Calculated properties

At the HSE06 with spin-orbit coupling level, monoclinic K<sub>2</sub>BiScTe<sub>4</sub> (space group P2/m, No. 10) shows a calculated band gap E<sub>g</sub> of 1.37 eV.

At the r2SCAN+U level, Ag2FeO3 (space group C2/m) shows a calculated band gap E<sub>g</sub> of 0.29 eV.

At the r²SCAN level, hexagonal NiPt<sub>2</sub>B<sub>2</sub> (space group P6<sub>3</sub>/mmc, No. 194) shows a ρ<sub>calc</sub> of 13.89 g/cc, an energy above the convex hull of competing phases of 22 meV per atom, a cohesive energy per atom of 5.93 eV per atom and an electronic density of states at the Fermi level N(E<sub>F</sub>) of 0.24 per eV per atom.

According to HSE06, triclinic W<sub>3</sub>TeI<sub>4</sub> (space group P-1, No. 2) has a calculated band gap E<sub>g</sub> of 1.85 eV.

According to PBE, SrZnPH (space group P4/nmm) has a volume of 18.1 Å^3/atom.

At the r²SCAN level, CdMoO3(SO4) (space group P21, No. 4) shows a bulk modulus B<sub>0</sub> of 18 GPa.

At the r2SCAN+rVV10 level, PdPt2Te4 (space group R-3m) shows a magnetic moment per atom of 0.00 μB/atom.

According to DD-r2SCANH with spin-orbit coupling, Li2AuF5 (space group C2/c) has a calculated band gap E<sub>g</sub> of 6.86 eV.

At the PBE level, trigonal BaCa<sub>3</sub>Se<sub>4</sub> (space group P-3m1, No. 164) shows a magnetic moment per atom of 0.00 μB/atom.

According to PET-MAD, harmonic (on a structure that the potential relaxed and DFT didn't), monoclinic Li<sub>2</sub>YBiI<sub>6</sub> (space group P2<sub>1</sub>/m, No. 11) has a MLIP-predicted lowest ω<sub>opt</sub>(Γ) (< 0 if imaginary) of 17 cm^-1, a MLIP highest zone-center phonon frequency without the non-analytical correction of 313 cm^-1, a phonon ω<sub>min</sub> over cell-doubling q (ML potential, < 0 if imaginary) of 10 cm^-1, a most negative phonon frequency (MLIP, 0 if no imaginary modes) of 0 cm^-1, a phonon ω<sub>max</sub> (MLIP) of 334 cm^-1 and a ⟨ω<sub>ph</sub>⟩ (ML potential) of 106 cm^-1.

According to r²SCAN, orthorhombic MnP has a ρ<sub>calc</sub> of 5.78 g/cc, a cohesive energy per atom of 3.87 eV per atom and an electronic density of states at the Fermi level N(E<sub>F</sub>) of 0.469 per eV per atom. Experiment gives it a density of 5.706 g/cm³ (X-ray).

According to r²SCAN, Li2ZrBr4Cl2 (space group Cc) has an electronic contribution to the dielectric constant from r2SCAN of 3.35.

According to r2SCAN+rVV10, triclinic NbSiBr<sub>8</sub> (space group P-1, No. 2) (ISPIN = 1) has a volume of 34.1 Å^3/atom.

According to HSEsol, hexagonal Cs<sub>3</sub>Cd<sub>2</sub>ZnAs<sub>3</sub> (space group P-62m, No. 189) has a calculated smallest valence-to-conduction band separation at the same k-point of 0.74 eV and a ρ<sub>calc</sub> of 5.19 g/cc.

According to PBE, stannite-type Cu<sub>2</sub>CoSnSe<sub>4</sub> has a formation enthalpy of -0.24 eV per atom.

According to r²SCAN, orthorhombic MgFeGe (space group Pnma, No. 62) has a ρ<sub>calc</sub> of 5.20 g/cc, a cohesive energy per atom of 3.52 eV per atom and an electronic density of states at the Fermi level N(E<sub>F</sub>) of 0.295 per eV per atom.